{"compound": "Nb2Se3", "space_group": "P2_1/m", "system": "(010) surface plane, slab thickness = 6.9 Å", "method": "PET-OMat-S (machine-learned potential)", "surface energy [J/m²]": 0.7}
{"compound": "Nb2W2Mo", "space_group": "C2/m", "system": "(100) surface plane, slab thickness = 12.9 Å", "method": "SevenNet-l3i5 (machine-learned potential)", "surface energy [J/m²]": 2.6}
{"compound": "MgPbSeTe", "space_group": "R3m", "system": "neutral selenium-site vacancy, 28-atom host supercell", "method": "r2SCAN", "remark": "doubtful: the result may have an error that comes from the set-up or the analysis", "average outward breathing displacement of the defect's nearest neighbours [Å]": 0.384}
{"compound": "Co3Ge2", "space_group": "P-6m2", "method": "PBEsol", "net magnetic moment μ [μ_B/atom]": 0.4}
{"compound": "TiCu", "system": "(001) thin film, roughly 12 Å in thickness, outermost Ti sites occupied by Zr", "method": "PBE", "electron work function [eV]": 4.0}
{"compound": "MgZn5S3Te3", "space_group": "Pm", "system": "Cu substituting for Zn (site 2 of 5), 1 in 10", "method": "PBEsol", "remark": "doubtful", "calculated widest DOS gap near the Fermi level E_F [eV]": 0.559}
{"compound": "NaAg2", "space_group": "Fd-3m", "system": "neutral H interstitial, 24-atom cell", "method": "PBEsol", "electronic density of states near the Fermi level (within about 0.4 eV) [states/eV per atom]": 0.264}
{"compound": "ZrO2", "space_group": "P42/nmc", "system": "Nb substituting for Zr, 1 in 8", "method": "vdW-DF-cx", "calculated widest DOS gap near the Fermi level E_F [eV]": 3.324, "calculated E_gap (HOMO-LUMO) [eV]": 0.000, "measured": "undoped ZrO2 (tetragonal, P42/nmc): band gap 5.8 eV"}